crystal  space group  method  result
InLa₂Sb₄  P-4m2, no. 115  r²SCAN+rVV10  field gradient Vzz (La) -4.66 ×10²¹ V/m²; field gradient's asymmetry (La) 0.68; quadrupole coupling size (La) 23.2 MHz; highest NQR line (La) 4.73 MHz; field gradient Vzz (In) -2.92 ×10²¹ V/m²; field gradient's asymmetry (In) 0.00
ZnHfPN  R-3m, no. 166  r²SCAN shifted to the HSE06 gap  refractive index at long wavelengths 3.31; electronic permittivity 10.9; refractive index at 589 nm 3.86; birefringence at long wavelengths 0.238; birefringence at 589 nm 0.171; onset of direct absorption at 1 per μm 2.00 eV
Al₅Y₄La  P4/mmm, no. 123  r2SCAN  electrons per atom (filled shells, La 5d) 2.3; band centre from the Fermi level (filled shells, La 5d) -1.96 eV; electrons per atom (filled shells, La 4f) 0.2; band centre from the Fermi level (filled shells, La 4f) -1.11 eV; electrons per atom (filled shells, Y 4d) 2.2; band centre from the Fermi level (filled shells, Y 4d) -2.14 eV
Ca2Rh5InB2  P4/mbm  r2SCAN  plasma frequency 3.47 eV; rms Fermi velocity 4.55 ×10⁵ m/s; resistivity times mean free path 20.6 ×10⁻¹⁶ Ω m²; lowest plasma frequency 3.19 eV; highest plasma frequency 3.97 eV; resistivity times mean free path along best axis 15.4 ×10⁻¹⁶ Ω m²
PdLaSb  P6₃mc, no. 186  r²SCAN+rVV10  electrons per atom (filled shells, La 5d) 2.0; band centre from the Fermi level (filled shells, La 5d) -3.06 eV; electrons per atom (filled shells, La 4f) 0.2; band centre from the Fermi level (filled shells, La 4f) -2.23 eV; electrons per atom (filled shells, Pd 4d) 9.3; band centre from the Fermi level (filled shells, Pd 4d) -3.56 eV
ordered Mg₀.₆₂₅Zn₀.₃₇₅  P6₃/mcm, no. 193  r2SCAN  absorption of a small sphere in water (400 to 700 nm) 5.6 μm²/μm³; absorption of a small sphere in water (700 to 1350 nm) 1.3 μm²/μm³
Ga₈Pt₂Ir  C2/m, no. 12  r2SCAN  interband ε2 (3 eV) 18; interband ε2 (5 eV) 10
MnKBr₂F  P4/mmm, no. 123  r²SCAN+U+rVV10  mean spins with what they induce (Mn) 5 μB
Na3Al(BO3)2  P-3m1  r2SCAN  computed band gap 3.51 eV
VScF₇  Cmcm, no. 63  HSE06  computed band gap 3.66 eV
C₁₃H₁₄N₄O₅  P-1, no. 2  r²SCAN+rVV10  nearest neighbours (H–N) 1.04 Å; nearest neighbours (C–H) 1.08 Å; nearest neighbours (O–N) 1.23 Å; nearest neighbours (C–O) 1.25 Å; nearest neighbours (C–N) 1.34 Å
ScHf2TiP4  P2/m  r2SCAN  states at the Fermi level 0.36 per eV per atom